First-principles data

Formula & System & Method & Remark & Energy of the heaped or upright form less the flat-lying form [eV] \\
\hline
Cu6 adsorbed on the fluorinated α-Al$_{2}$O$_{3}$(0001) surface with 15.3 bridging F atoms per nm² & unreacted on the surface & r2SCAN+rVV10 & this method missed its lab check & -0.06 \\
a 3-atom Cu cluster on bare Si(100), with buckled dimers (p(2×2)) & unreacted with the surface & rev-vdW-DF2 & the same calculation in r2SCAN+rVV10 missed its lab check; may include a change of the surface itself; an atom lies within the surface & 0.30 \\
Rh_4 supported on single-layer h-BN & unreacted on the surface & rev-vdW-DF2 & the same calculation in r2SCAN+rVV10 missed its lab check & -1.32 \\
5-atom Ir cluster on TiN(111) terminated by a complete NH layer at the positions of the next N layer & unreacted on the surface & RPBE & the same calculation in r2SCAN+rVV10 missed its lab check; a lower flat form between the capping groups may have been missed; rests on an intact structure that is metastable against reacting with the surface; an idealized termination & -1.11 \\
Mo_2 cluster supported on a MoS$_{2}$ monolayer & unreacted on the surface & PBEsol & the same calculation in r2SCAN+rVV10 missed its lab check; rests on an intact structure that is metastable against reacting with the surface & 0.40 \\
Mo_5 cluster on the bare WC(0001) surface with W as the outermost layer & unreacted on the surface & RPBE & the same calculation in r2SCAN+rVV10 missed its lab check & 1.03 \\
homoepitaxial Rh cluster of 5 atoms on Rh(111) & unreacted on the surface & PBEsol & the same calculation in r2SCAN+rVV10 missed its lab check; its magnetic state differs between methods & 0.97 \\
supported cluster of 4 titanium atoms on bare β-Mo$_{2}$N(001) & unreacted on the surface & PBEsol & the same calculation in r2SCAN+rVV10 missed its lab check; rests on an intact structure that is metastable against reacting with the surface & 2.87 \\
a 4-atom W cluster on bare monoclinic HfO2(-111) & unreacted with the surface & PBEsol & the same calculation in r2SCAN+rVV10 missed its lab check & 0.26 \\
Al_3 cluster on α-cristobalite SiO$_{2}$(101) functionalized with F at 4.9 per nm² & unreacted on the surface & rev-vdW-DF2 & the same calculation in r2SCAN+rVV10 missed its lab check; rests on an intact structure that is metastable against reacting with the surface & 0.12 \\
a 5-atom Cu cluster on bare β-Si3N4(0001) & unreacted with the surface & PBEsol & the same calculation in r2SCAN+rVV10 missed its lab check; the program warned about an electronic state; the surface is metastable, as it has a lower form & 0.42 \\
Ni_4/NiAl(110) (clean surface) & unreacted on the surface & RPBE & the same calculation in r2SCAN+rVV10 missed its lab check; a larger cell may hold a lower, longer shape & 0.57 \\
Mo_5/GaN(10$\bar{1}$0) (clean surface) & unreacted on the surface & rev-vdW-DF2 & the same calculation in r2SCAN+rVV10 missed its lab check & 0.68 \\
Au_4 cluster on Ru(0001) with a 1/4 ML (2×2) O overlayer in hcp hollow sites & unreacted on the surface & PBEsol & the same calculation in r2SCAN+rVV10 missed its lab check; a larger cell may hold a lower, longer shape & 0.21 \\
a 3-atom W cluster on bare AlN(10-10) & unreacted with the surface & rev-vdW-DF2 & the same calculation in r2SCAN+rVV10 missed its lab check & 1.15 \\
a 3-atom Al cluster on monolayer 1T-PtSe2 & unreacted with the surface & PBEsol & the same calculation in r2SCAN+rVV10 missed its lab check; rests on an intact structure that is metastable against reacting with the surface; the flat form isn't level & 0.02 \\